the aqueous cleavage of the In-O bond of [In(OH)3-OSi(OH)3]⁻ (a cluster model of a silicate of In) by HF2⁻, 3 further explicit waters, etchant at 1 mol/L, a path on which the metal first binds the new group; LC-ωPBE-D3(BJ)/SMD//B3LYP-D4 (remark: this method missed its lab check; the change with temperature is unreliable; continuum solvation is poor at so high a charge; the metal has fewer neighbors than in many solids, so may react far more easily than its film; the metal may hold too few waters; ωB97M-V's barriers on metals are below measured ones; forms with a further bridge, which can be much lower, were left out); log10 k (Eyring, per bond, k in s⁻¹, 80 °C, 1 M etchant): 9.5
NH$_3$-assisted hydrolysis of the Si–Ge bond in the SiGe cluster model SiH(OH)$_2$-GeH$_3$ in aqueous solution, 3 further explicit waters, etchant at 1 mol/L, associative path; r2SCAN-D4/SMD//B3LYP-D4 (remark: this method missed its lab check; the change with temperature is unreliable; ωB97M-V's barriers for Ge and SiGe are far above those from measured etch rates); log10 k (Eyring, per bond, k in s⁻¹, 80 °C, 1 M etchant): 4.7
Si-Si bond oxidation of SiH$_3$-SiH$_3$ (silicon cluster model) by HO$_2$⁻ in aqueous solution, 4 further explicit waters, etchant at 1 mol/L, multistep oxidation; r2SCAN-D4/SMD//B3LYP-D4 (remark: this method missed its lab check; the change with temperature is unreliable); log10 k (Eyring, per bond, k in s⁻¹, 80 °C, 1 M etchant): 6.8
F⁻-mediated Si–N bond scission in aqueous solution at a Si(OH)-NH vertex of the Si$_4$(NH)$_6$ cage (silicon nitride cluster model, H on the other vertices), 3 further explicit waters, etchant at 1 mol/L, associative path; ωB97M-V/C-PCM//B3LYP-D4 (remark: this method missed its lab check; the change with temperature is unreliable; ωB97M-V's Si-N barriers are far below those from measured etch rates); log10 k (Eyring, per bond, k in s⁻¹, 80 °C, 1 M etchant): 2.7
acidic Si–O hydrolysis (cluster: Si(OH)F$_2$-OSiH$_3$, model for: SiO$_2$, etchant: aq. H$_3$O⁺), 1 further explicit water, etchant at 1 mol/L, associative path; DLPNO-CCSD(T)/CBS//B3LYP-D4 plus ωB97M-V/SMD solvation (remark: this method missed its lab check; the change with temperature is unreliable; with so few waters the barrier may be far off); log10 k (Eyring, per bond, k in s⁻¹, 80 °C, 1 M etchant): -4.1; log10 k (Eyring, per bond, k in s⁻¹, 160 °C, 1 M etchant): -2.5
aqueous cleavage of the Si-Si bond of SiH(OSiH3)2-SiH3 (a cluster model of silicon's native oxide) by HF with H3O⁺, 3 further explicit waters, etchant at 1 mol/L, its parts already together, associative path; PBE0-D3(BJ)/SMD//B3LYP-D4 (remark: this method missed its lab check; the change with temperature is unreliable); decadic logarithm of the Eyring–Polanyi rate per bond in s⁻¹ at 80 °C with the pre-formed etchant complex at 1 mol dm⁻³: -7.2
reaction Si(SiH$_3$)(OH)$_2$-SiH$_3$ + F⁻ (Si-Si cleavage, aqueous, Si cluster model), 2 further explicit waters, etchant at 1 mol/L, associative path; DLPNO-CCSD(T)/CBS//B3LYP-D4 plus ωB97M-V/SMD solvation (remark: this method missed its lab check; the change with temperature is unreliable); log10 k (Eyring, per bond, k in s⁻¹, 80 °C, 1 M etchant): 6.1
aqueous reaction of HCl with SnF$_3$-NHSn(OH)$_3$ (a model cluster for the oxidised surface of tin nitride) that breaks the Sn–N bond, 3 further explicit waters, etchant at 1 mol/L, its parts already together, a path on which the metal first binds the new group; ωB97M-V/C-PCM//B3LYP-D4 (remark: this method missed its lab check; the change with temperature is unreliable; rough, as its top isn't a saddle; the metal has fewer neighbors than in many solids, so may react far more easily than its film; the metal may hold too few waters; ωB97M-V's barriers on metals are below measured ones; forms with a further bridge, which can be much lower, were left out); decadic logarithm of the Eyring–Polanyi rate per bond in s⁻¹ at 80 °C with the pre-formed etchant complex at 1 mol dm⁻³: -2.4
the aqueous cleavage of the Si-Si bond of SiF3-SiH(SiH3)2 (a cluster model of silicon) by HF2⁻, 3 further explicit waters, etchant at 1 mol/L, associative path; ωB97M-V/C-PCM//B3LYP-D4 (remark: this method missed its lab check; the change with temperature is unreliable); log10 k (Eyring, per bond, k in s⁻¹, 80 °C, 1 M etchant): 4.8
the aqueous oxidation of the Al-P bond of Al(OH)2(H2O)-PH2 (a cluster model of AlP) by H2O2, 3 further explicit waters, etchant at 1 mol/L, multistep oxidation; LC-ωPBE-D3(BJ)/SMD//B3LYP-D4 (remark: this method missed its lab check; the change with temperature is unreliable; B3LYP-D4 and ωB97M-V disagree, so the saddle may be misplaced; the metal has fewer neighbors than in many solids, so may react far more easily than its film; the metal may hold too few waters; ωB97M-V's barriers on metals are below measured ones); log10 k (Eyring, per bond, k in s⁻¹, 80 °C, 1 M etchant): -1.5
Ga–P oxidation by Cl$_2$(aq) in GaP modeled as the Ga(OH)$_2$(H$_2$O)-PH$_2$ cluster, 3 further explicit waters, etchant at 1 mol/L, multistep oxidation; r2SCAN-D4/SMD//B3LYP-D4 (remark: this method missed its lab check; the change with temperature is unreliable; rough, as its top isn't a saddle; the metal has fewer neighbors than in many solids, so may react far more easily than its film; the metal may hold too few waters; ωB97M-V's barriers on metals are below measured ones); log10 k (Eyring, per bond, k in s⁻¹, 80 °C, 1 M etchant): 10.7
the aqueous cleavage of the Si-O bond of Si(OH)3-OSi(OSiH3)3 (a cluster model of SiO2) by HF2⁻, 3 further explicit waters, etchant at 1 mol/L, associative path; ωB97M-V/C-PCM//B3LYP-D4 (remark: this method missed its lab check; the change with temperature is unreliable); log10 k (Eyring, per bond, k in s⁻¹, 80 °C, 1 M etchant): 2.6
HF/H$_3$PO$_4$ attack on the Si–N bond of Si(OSiH$_3$)$_2$(NH$_2$)–NHSiH$_3$ (SiON cluster model) in water, 3 further explicit waters, etchant at 1 mol/L, its parts already together, associative path; LC-ωPBE-D3(BJ)/SMD//B3LYP-D4 (remark: this method missed its lab check; the change with temperature is unreliable; probably overstates the barrier, as another protonated group would leave first; ωB97M-V's Si-N barriers are far below those from measured etch rates); decadic logarithm of the Eyring–Polanyi rate per bond in s⁻¹ at 80 °C with the pre-formed etchant complex at 1 mol dm⁻³: 1.1; decadic logarithm of the Eyring–Polanyi rate per bond in s⁻¹ at 160 °C with the pre-formed etchant complex at 1 mol dm⁻³: 3.5
aqueous cleavage of the Si-H bond of SiH-H on an edge of a ten-atom cage cut from silicon and capped with H, as on a (100) face (a cluster model of silicon) by acid hydrolysis with H3O⁺, 3 further explicit waters, etchant at 1 mol/L, direct path with no adduct; PBE0-D3(BJ)/SMD//B3LYP-D4 (remark: this method missed its lab check; the change with temperature is unreliable; probably too high, as the hydronium must stay beside the bond); log10 k (Eyring, per bond, k in s⁻¹, 80 °C, 1 M etchant): -7.8; log10 k (Eyring, per bond, k in s⁻¹, 160 °C, 1 M etchant): -5.7
the aqueous cleavage of the Si-Si bond of SiF3-Si(GeH3)3 (a cluster model of SiGe) by OH⁻, 3 further explicit waters, etchant at 1 mol/L, associative path; PBE0-D3(BJ)/SMD//B3LYP-D4 (remark: this method missed its lab check; the change with temperature is unreliable); log10 k (Eyring, per bond, k in s⁻¹, 80 °C, 1 M etchant): 4.3
the aqueous cleavage of the Ta-O bond of TaO(OH)2-OTaO(OH)2 (a cluster model of Ta2O5) by OH⁻, 2 further explicit waters, etchant at 1 mol/L, hydrolysis; PBE0-D3(BJ)/SMD//B3LYP-D4 (remark: this method missed its lab check; the change with temperature is unreliable; rough, as its top isn't a saddle; the metal has fewer neighbors than in many solids, so may react far more easily than its film; the metal may hold too few waters; ωB97M-V's barriers on metals are below measured ones; forms with a further bridge, which can be much lower, were left out); log10 k (Eyring, per bond, k in s⁻¹, 80 °C, 1 M etchant): 6.4
breaking in water of the silicon–oxygen bond of Si(OSiH$_3$)$_2$F-OSiH$_3$, a cluster mimicking SiO$_2$, by NH$_2$OH binding through its own oxygen, 3 further explicit waters, etchant at 1 mol/L, associative path; ωB97M-V/C-PCM//B3LYP-D4 (remark: this method missed its lab check; the change with temperature is unreliable); log10 k (Eyring, per bond, k in s⁻¹, 80 °C, 1 M etchant): -1.1
HCl-mediated splitting of the Zr–O bond in the ZrF$_3$-OSi(OH)$_3$ cluster model of zirconium silicate in aqueous media, 3 further explicit waters, etchant at 1 mol/L, its parts already together, a path on which the metal first binds the new group; PBE0-D3(BJ)/SMD//B3LYP-D4 (remark: this method missed its lab check; the change with temperature is unreliable; the metal has fewer neighbors than in many solids, so may react far more easily than its film; the metal may hold too few waters; ωB97M-V's barriers on metals are below measured ones; forms with a further bridge, which can be much lower, were left out); decadic logarithm of the Eyring–Polanyi rate per bond in s⁻¹ at 80 °C with the pre-formed etchant complex at 1 mol dm⁻³: 6.0
the aqueous cleavage of the Si-P bond of SiH2(OH)-PH2 (a cluster model of phosphorus-doped silicon) by HF2⁻ with NH4⁺, 3 further explicit waters, etchant at 1 mol/L, its parts already together, associative path; r2SCAN-D4/SMD//B3LYP-D4 (remark: this method missed its lab check; the change with temperature is unreliable); decadic logarithm of the Eyring–Polanyi rate per bond in s⁻¹ at 80 °C with the pre-formed etchant complex at 1 mol dm⁻³: 3.6
Si-F cleavage by OH⁻(aq) in Si(OH)$_3$-F, no further explicit waters, etchant at 1 mol/L, associative path; LC-ωPBE-D3(BJ)/SMD//B3LYP-D4 (remark: this method missed its lab check; the change with temperature is unreliable; with so few waters the barrier may be far off); log10 k (Eyring, per bond, k in s⁻¹, 80 °C, 1 M etchant): 3.8
In–P oxidation by H$_2$O$_2$(aq) in InP modeled as the In(OH)$_2$(H$_2$O)-PH$_2$ cluster, no further explicit waters, etchant at 1 mol/L, multistep oxidation; ωB97M-V/C-PCM//B3LYP-D4 (remark: this method missed its lab check; the change with temperature is unreliable; B3LYP-D4 and ωB97M-V disagree, so the saddle may be misplaced; probably too high, as this functional overestimates saddles with a long O-O bond; the metal has fewer neighbors than in many solids, so may react far more easily than its film; the metal may hold too few waters; ωB97M-V's barriers on metals are below measured ones); log10 k (Eyring, per bond, k in s⁻¹, 80 °C, 1 M etchant): -6.4
OH⁻ attack on the Si-Si bond of SiF$_3$-SiH$_2$CH$_3$ in aqueous solution (carbon-doped silicon cluster model), 3 further explicit waters, etchant at 1 mol/L, associative path; DLPNO-CCSD(T)/CBS//B3LYP-D4 plus ωB97M-V/SMD solvation (remark: this method missed its lab check; the change with temperature is unreliable); log10 k (Eyring, per bond, k in s⁻¹, 80 °C, 1 M etchant): -1.5
Si-N bond cleavage in Si(NHSiH$_3$)F$_2$-NHSiH$_3$ (silicon nitride cluster model) by HO$_2$⁻ in water, O-O bond of HO$_2$⁻ retained, 3 further explicit waters, etchant at 1 mol/L, associative path; LC-ωPBE-D3(BJ)/SMD//B3LYP-D4 (remark: this method missed its lab check; the change with temperature is unreliable; ωB97M-V's Si-N barriers are far below those from measured etch rates); log10 k (Eyring, per bond, k in s⁻¹, 80 °C, 1 M etchant): 5.6
aqueous cleavage of the Ge-Si bond of Ge(OH)2-Si on an edge of a ten-atom cage cut from silicon and capped with H, as on a (100) face, with Si elsewhere (a cluster model of SiGe) by HF2⁻, 3 further explicit waters, etchant at 1 mol/L, associative path; PBE0-D3(BJ)/SMD//B3LYP-D4 (remark: this method missed its lab check; the change with temperature is unreliable; ωB97M-V's barriers for Ge and SiGe are far above those from measured etch rates); log10 k (Eyring, per bond, k in s⁻¹, 80 °C, 1 M etchant): -6.1